Co7Cu [Fm-3m] / EAM (force field) / shear modulus (Hill average): 61.10 GPa / Young's modulus (Hill average): 163.9 GPa / elastic constant C11: 211.2 GPa / elastic constant C12: 152.2 GPa / elastic constant C44: 99.11 GPa / Poisson's ratio (Hill average): 0.341
CGaZr3 [Pm-3m] / PET-OMat-S (machine-learned potential) / shear modulus (Hill average): 65.22 GPa / Young's modulus (Hill average): 168.8 GPa / elastic constant C11: 235.6 GPa / elastic constant C12: 87.09 GPa / elastic constant C44: 59.83 GPa / Poisson's ratio (Hill average): 0.294
AtLa3O4 [P4/mmm] / PET-MAD-S 1.6 (machine-learned potential) / shear modulus (Hill average): 30.49 GPa / Young's modulus (Hill average): 76.12 GPa / elastic constant C11: 121.8 GPa / elastic constant C12: 51.11 GPa / elastic constant C13: 23.07 GPa / elastic constant C33: 58.21 GPa
As2GaIn3Sb2 [Pmm2] / PET-MAD-S 1.6 (machine-learned potential) / shear modulus (Hill average): 25.09 GPa / Young's modulus (Hill average): 64.49 GPa / Poisson's ratio (Hill average): 0.285 / Vickers hardness (empirical estimate): 3.789 GPa / longitudinal speed of sound in a polycrystal: 3.870 km/s / transverse speed of sound in a polycrystal: 2.122 km/s
C6H2F2N2O [P2_12_12_1] / rVV10 / shear modulus (Hill average): 4.34 GPa / Young's modulus (Hill average): 11.67 GPa / Poisson's ratio (Hill average): 0.345
CaF6Mn [C2/m] / PET-OMat-S+D3(BJ) (machine-learned potential) / shear modulus (Hill average): 21.13 GPa / Young's modulus (Hill average): 46.11 GPa / energy relative to the R-3 structure: 6.68 meV/atom / Poisson's ratio (Hill average): 0.091 / longitudinal speed of sound in a polycrystal: 4.106 km/s / transverse speed of sound in a polycrystal: 2.754 km/s
Al3Ir2Rh4Sn3 [Pmmm] / PET-OMat-S (machine-learned potential) / shear modulus (Hill average): 25.02 GPa / Young's modulus (Hill average): 71.54 GPa / Poisson's ratio (Hill average): 0.430 / longitudinal speed of sound in a polycrystal: 4.302 km/s / transverse speed of sound in a polycrystal: 1.510 km/s / elastic Debye temperature: 204.7 K
MgNdOP [R-3m] / MACE-MPA-0 (machine-learned potential) / shear modulus (Hill average): 51.06 GPa / Young's modulus (Hill average): 128.5 GPa / elastic constant C11: 140.0 GPa / elastic constant C12: 60.40 GPa / elastic constant C13: 55.13 GPa / elastic constant C33: 182.2 GPa
Al2As4Ga5P3 [R3m] / PET-OMAD-S (machine-learned potential) / shear modulus (Hill average): 39.67 GPa / Young's modulus (Hill average): 100.3 GPa / elastic constant C11: 132.3 GPa / elastic constant C12: 45.16 GPa / elastic constant C13: 35.73 GPa / elastic constant C33: 140.1 GPa
Al3As2InN2 [R3m] / MACE-MPA-0 (machine-learned potential) / shear modulus (Hill average): 30.67 GPa / Young's modulus (Hill average): 82.84 GPa / elastic constant C11: 126.5 GPa / elastic constant C12: 72.34 GPa / elastic constant C13: 63.12 GPa / elastic constant C33: 190.0 GPa
O6Sr2UZn [Fm-3m] / r2SCAN / shear modulus (Hill average): 50.89 GPa / Young's modulus (Hill average): 135.1 GPa / elastic constant C11: 199.2 GPa / elastic constant C12: 95.31 GPa / elastic constant C44: 50.22 GPa
AsBrFe2 [R3m] / MACE-MPA-0 (machine-learned potential) (remark: not the ground state; doubtful: it relaxed to a cell whose proportions differ from the given one's by over 8%) / shear modulus (Hill average): 20.19 GPa / Young's modulus (Hill average): 52.89 GPa / elastic constant C11: 55.44 GPa / elastic constant C12: 20.07 GPa / elastic constant C13: 44.48 GPa / elastic constant C33: 169.5 GPa